Calculated properties

With r2SCAN+rVV10//rev-vdW-DF2, we obtain for CH3C(CH2)N(a) → CH2C(CH2)N(a) + H(a) on the Si-terminated (111) face of NiSi2 (remark: the same calculation in rev-vdW-DF2 missed its lab check) an E_TS − E_IS, with the adsorbed reactant as initial state of 1.05 eV. With PBE0-D3(BJ)//ωB97X-D3(BJ), we obtain for the gas-phase dissociation LaH(vinyl)2 → LaH(vinyl) + C2H3 (remark: not checked against measurements) a bond dissociation energy (BDE) at 0 K of 3.24 eV. With r2SCAN, we obtain for an extra Na atom in amorphous TeO2 (Fermi level at mid-gap) (remark: not checked against measurements; a learned potential made the glass) a lowest-energy charge state of 1 e. Calculations on naldrettite (Pd2Sb) (r2SCAN structure, axes a < c < b) with PBEsol yield a G/A (ballistic) across (001) of 0.258 ×10¹⁵ S/m², a G/A (ballistic) across (100) of 0.287 ×10¹⁵ S/m², a G/A (ballistic) across (010) of 0.261 ×10¹⁵ S/m², a G/A (ballistic) across (110) of 0.286 ×10¹⁵ S/m², a G/A (ballistic) across (101) of 0.282 ×10¹⁵ S/m² and a G/A (ballistic) across (011) of 0.262 ×10¹⁵ S/m². Calculations on interstitial oxygen in amorphous indium gallium zinc oxide (In:Ga:Zn = 1:1:4) (Fermi level at the conduction band minimum, against ½O2) with HSE06 (relaxed in HSE06) (remark: a learned potential made the glass; not checked against measurements, and a related check on crystals missed) yield a σ(E_f) over sites, q = 0 of 0.21 eV, a σ(E_f) over sites, q = -1 of 0.23 eV and a σ(E_f) over sites, q = -2 of 0.38 eV. With ωB97M-V without VV10//ωB97X-D3(BJ), we obtain for gaseous ZnPh (name: phenylzinc) (remark: not checked against measurements) an isotropic static electronic polarizability of 16.3 Å³. Calculations on Ge on Ga's site in zinc-blende GaSb in F-43m (charge +1, no free-carrier scattering, 1e20 defects/cm³) with HSE06 (partly with r2SCAN force constants) + T-matrix and Boltzmann transport (remark: the same calculation in r2SCAN missed its lab check on dopants that give free carriers; the defect's scattering is probably a little low; the change in the bonds probably reaches beyond the atoms calculated) yield an average phonon-defect scattering rate at 0.5 THz of 0.0022 ns⁻¹, an average phonon-defect scattering rate at 1 THz of 0.042 ns⁻¹, an average phonon-defect scattering rate at 1.5 THz of 1.5 ns⁻¹, an average phonon-defect scattering rate at 2 THz of 8.4 ns⁻¹ and an average phonon-defect scattering rate at 3 THz of 1.4 ns⁻¹. With r2SCAN+rVV10, we obtain for Sr2HfO4 (Ruddlesden-Popper) (stress-free) (remark: not checked against measurements) an energy relative to 1 perovskite SrHfO3 + 1 rock-salt SrO of 113.3 meV per formula unit. With r2SCAN, we obtain for molybdenum atom replacing rhodium at the Σ3 [1-10](111) symmetric tilt grain boundary in RhAl of CsCl type (one solute atom per 0.61 nm²) (remark: not checked against measurements; the fracture surfaces are metastable) a change in Griffith work of interfacial separation per solute atom (Rice-Wang, negative if embrittling), solute at the energetically preferred site on either fracture surface of 0.45 eV, a work of separation with solute minus that without, per area (solute at the most stable site of either fracture surface) of 0.12 J m-2 and a free-surface segregation energy ΔE_seg^FS in RhAl, relative to the solute on a substitutional bulk site, for the most stable site on either fracture surface (negative = segregation favored) of -0.17 eV. With ωB97X-D3(BJ), we obtain for the gas-phase reaction WCl5 + Si(OCH3)(OSiH3)3 → W(OSi(OSiH3)3)Cl4 + CH3Cl (second reactant: a molecular model of a methoxy group; surface modeled: silica) a d(W–O) of the new bond in the first product of 1.79 Å, a BO_Mayer(W–O) of the new bond in product 1 of 1.28, a Hirshfeld partial charge on the W atom of the first product of 0.61 e, a C-Cl distance (new bond, second product) of 1.77 Å, a Mayer bond order of the new C-Cl bond in the second product of 0.97 and a Hirshfeld charge at the C center of the second product of -0.08 e. Calculations on the reaction MoHCp2* → MoCp2* + H* on Mo(110) with optB88-vdW//rev-vdW-DF2 (remark: this method puts whole depositions too far uphill) yield a reaction energy E_rxn, non-interacting separate adsorbates of -0.11 eV. Calculations on the gas-phase reaction GeCl → Ge + Cl with a collision-limit estimate on PBE0-D3(BJ) (remark: not checked against measurements) yield a common logarithm of an upper bound on the high-pressure-limit rate constant in s⁻¹ at 200 °C of -28.9, a common logarithm of an upper bound on the high-pressure-limit rate constant in s⁻¹ at 300 °C of -21.3 and a common logarithm of an upper bound on the high-pressure-limit rate constant in s⁻¹ at 400 °C of -15.9. Calculations on a defect pair of substitutional F on the O site and substitutional Ge on the Si site in alpha-quartz silica in P3221 (charge +1, atom: O with 1 Si at 1.65 Å and 1 Ge at 1.70 Å, 1.7 Å from the defect) with PBEsol ΔSCF on r2SCAN geometries (remark: such values missed their lab check) yield an O 1s core-level shift relative to the perfect crystal of 1.38 eV. With B2GP-PLYP-D3(BJ)//ωB97X-D3(BJ), we obtain for the gas-phase dissociative electron attachment e⁻ + AlCpMe2 → AlMe2 + Cp⁻ (remark: not checked against measurements) an E_th (thermochemical, 0 K) of 1.54 eV. Calculations on the gas-phase dissociation MoF3Cl3 → MoF2Cl3 + F with r2SCAN-D4//ωB97X-D3(BJ) (remark: not checked against measurements) yield a bond dissociation energy (BDE) at 0 K of 3.47 eV. With HSE06 ΔSCF on r2SCAN+rVV10 geometries, we obtain for a Co atom (bonded to 7 C) of intact adsorbed CoCp(CO)2 on a-Al2O3 functionalized with OH at 7.2 groups/nm² (coverage 0.90 per nm²) (remark: not checked against measurements; one small patch, and a learned potential made the glass; the surface is metastable, as it has a lower form; less sure for a transition metal in a compound) a core-level Co 2p3/2 binding-energy shift (relative to Co bonded to 7 C in gaseous CoCp(CO)2) of 0.16 eV.